bare Cu(111), reaction C2H5S* → C2H5* + S* at a full inhibitor layer of ethanethiol (bound by EtSH → C2H5S* + ½ H2; 6.1 per nm²), 1.48 nm² cell / optB88-vdW//r²SCAN+rVV10 (remark: r2SCAN+rVV10 missed its lab check on layers' densities and losses; the products may lie far above their lowest places) / heat of reaction at the DFT energy level (ΔE), to adsorbed products: 0.44 eV
pristine Ru(0001), reaction AlMe3 → AlMe2* + Me* (AlMe3 = trimethylaluminium) at a full inhibitor layer of (dimethylamino)trimethylsilane (bound by SiMe3(NMe2) → SiC5H14N* + ½ H2; 1.9 per nm²), simulation cell cross-section 1.57 nm² / rev-vdW-DF2//r²SCAN+rVV10 (remark: not checked against measurements; other bonds change too; the inhibitors move aside, over an unknown barrier) / ΔE, separated reactants → adsorbed products: -1.43 eV
loss of one H atom from adsorbed Ti(NH2)Cl to the N/Ti-terminated TiN(100) surface, leaving Ti(NH)Cl* and H* / r²SCAN+rVV10//rev-vdW-DF2 (remark: this method puts whole depositions too far uphill) / reaction energy for separately adsorbed reactants and products: 0.57 eV
reaction Al(N(CH3)2)(CH3)2* → Al(N(CH3)2)(CH3)* + CH3* on Mo(321) / optB88-vdW//rev-vdW-DF2 (remark: this method puts whole depositions too far uphill) / reaction energy for separately adsorbed reactants and products: -0.55 eV
methyl-terminated OSG (SiCOH) with Me/Si = 1.0 (Si22C22O33H66 cell), reaction Si-CH3 + H2 → Si-H + CH4 of one molecule with one Si-CH3 bond, scission of one 1.85 Å bond chosen for its low-energy product, with 3 O and 1 C around the attacked silicon and 3 H and 1 Si around the leaving carbon, whose other bonds lie 110°, 110° and 113° from it / r²SCAN+rVV10 (remark: this method missed its lab check on reaction energies; the glass is a bond-switching model) / ΔEr (free gas + empty glass → reacted glass + free gaseous byproduct, < 0 if favorable): -0.13 eV
amorphous Si3N4 with 4.3 NH2 and 4.3 NH per nm², reaction [C2H3O2]* + Mo(NtBu)2(NMe2)2 → NMe2* + [C2H3O2]Mo(NtBu)2(NMe2) (Mo(NtBu)2(NMe2)2 = bis(tert-butylimido)bis(dimethylamido)molybdenum) at a full inhibitor layer of acetic acid (bound by AcOH + NH2* → C2H3O2* + NH3; 4.3 per nm²), less one molecule per cell,, 1.16 nm² cell / HSE06-D3(BJ)//r²SCAN+rVV10 (remark: not checked against measurements; its edge-sharing tetrahedra may be unusually reactive; one patch of a glass that a learned potential made; the slab has a lower form) / ΔE, separated reactants → adsorbed products: -1.07 eV / energy of the separated products relative to the separated reactants: -0.25 eV
dissociation of adsorbed TiBr4 into TiBr3* and Br* on Al-terminated Al3Ti(110) / r²SCAN+rVV10//rev-vdW-DF2 (remark: this method puts whole depositions too far uphill; may include the slab's own magnetism; the program warned about an electronic state) / reaction energy for separately adsorbed reactants and products: 0.13 eV
loss of one H atom from adsorbed CoH(PF3)4 to the Co/Si-terminated CoSi(100) surface, leaving Co(PF3)4* and H* / rev-vdW-DF2 (remark: this method puts whole depositions too far uphill) / reaction energy for separately adsorbed reactants and products: -0.10 eV